Calculated properties

compound & symmetry & case & theory & remark & result \\
\hline
monoclinic Ga2O3 & - & C in an interstitial position (C(i)), net spin 0 μB at charge 0 and 1 μB at charge -1, in a metastable form at charge 0 & HSE06 & - & configuration coordinate displacement ΔQ for the 0/-1 transition 7.78 amu^½ Å; largest shift in atomic position between the relaxed 0 and -1 charge states 1.33 angstrom \\
perovskite SrTiO3 with 2 substitutional N_O and 1 V_O in 4 formula units & - & lowest arrangement found, stress-free, space group P1, pseudocubic axes a ≤ b ≤ c, single domain at 0 K and fixed strain & r2SCAN+rVV10 with its own Born charges and ε∞ & this method missed its lab check; the cell is polar, so this may be a frozen ferroelectric's response; omits the quantum motion that keeps real SrTiO3 non-polar & static dielectric constant along a 61.3; total (electronic + ionic) dielectric constant along b 54.8; static dielectric constant along c 77.6 \\
bare anatase TiO2(101) & - & ordered monolayer of the thiol C18H38S (R-SH → RS* + H*, R = octadecyl, H* on a surface anion) & rev-vdW-DF2 & this kind of calculation missed its lab check; at one density or more, not every molecule is bonded to the surface; at one density or more, protons moved, so the layer isn't quite the equation's product & grafting density σ with minimum energy per molecule (σ = 2.58, 3.45 or 5.17) 2.58 molecules/nm² \\
gaseous MoO2(Me-amd)2 & - & name: bis(N,N'-dimethylacetamidinato)dioxomolybdenum & ωB97X-D3(BJ) & - & Hirshfeld charge on Mo 0.89 e; Hirshfeld charge on each O atom -0.38 e; Hirshfeld charge on each N,N'-dimethylacetamidinato ligand -0.07 e \\
the gas-phase dissociative ionization e⁻ + AgMe → Ag + CH3⁺ + 2 e⁻ & - & - & r2SCAN-D4//ωB97X-D3(BJ) & not checked against measurements & reaction threshold energy from thermochemistry at 0 K 11.89 eV \\
gas-phase reaction V(NHtBu)4 → V(NHtBu)3 + NHtBu & - & - & a collision-limit estimate on ωB97M-V//PBE0-D3(BJ) & not checked against measurements & upper limit of log10 k∞ (k∞ in s⁻¹) at 200 °C -11.4; upper limit of log10 k∞ (k∞ in s⁻¹) at 300 °C -5.7; upper limit of log10 k∞ (k∞ in s⁻¹) at 400 °C -1.7 \\
Ti5Si3 & P63/mcm & Si monovacancy (V(Si)) & RPBE + dilute-defect thermodynamics & the same calculation in r2SCAN missed its lab check on diffusion in compounds & apparent defect formation energy at 300 °C, stoichiometric composition 1.98 eV; E_f^eff (300 °C, 0.2 at.% excess Si) 3.45 eV; E_f^eff (300 °C, 0.2 at.% excess Ti) 1.07 eV \\
Si-terminated NbSi2(10-12) with an adlayer of CH3C & - & 1.53 nm² cell & rev-vdW-DF2 & the surface itself rearranges & work function at a coverage of 10.4 per nm² 3.56 eV; mean atoms-in-molecules (Bader) net charge per adsorbate at 10.4 per square nanometre -1.51 e \\
amorphous Ga-Zn-O with Ga:Zn = 1:2 & - & O atom (neighbours Ga at 1.83 Å (which has 3 O), Zn at 2.00 Å (4 O), Zn at 2.07 Å (4 O), Ga at 2.13 Å (5 O); 2.98 Å from the defect) at an O vacancy (charge +1; the missing O was bonded to 2 Ga and 1 Zn; nearest metals Ga at 1.7 Å, Ga at 1.7 Å, Zn at 2.2 Å, Zn at 2.7 Å and Zn at 3.6 Å) & HSE06 on r2SCAN geometries & a learned potential made the glass; this form is never the stable one in HSE06 & N_s↑ − N_s↓ in the atom's PAW sphere 0.004 electrons; α minus β p-electron population in the atom's PAW sphere 0.070 electrons \\
Ta on W's site in free-standing monolayer 2H-WS2 & - & - & r2SCAN+rVV10 & depends on the cell's size; such values missed their lab check & ε(+/0) − E_v -0.28 eV; E_c − ε(+/0) 2.25 eV; ε(+1/0) − E_vac -6.23 eV \\
unsaturated bond on a C atom bonded to three Si atoms, close to the interface of Al2O3 on 4H-SiC(0001) & - & 1.0 Å into the 4H-SiC from interface 2, the C face, (000-1), of 4H-SiC against Al2O3, total charge +1, reaction: C-H → bare C + H in a nearby bond & r2SCAN & one path at one site in one model; the products have a lower arrangement; the same calculation in HSE06 missed its lab check & energy of the final state relative to the neutral passivated site alone and a hole at the valence edge of 4H-SiC 1.16 eV \\
lone copper atom on a free-standing one-layer 1H-MoSe2 membrane with a small pore of two neighbouring missing Se columns & - & - & r2SCAN+rVV10 & not checked against measurements; leaving the opening costs more & energy barrier for passing through the monolayer from the landing site 1.31 eV \\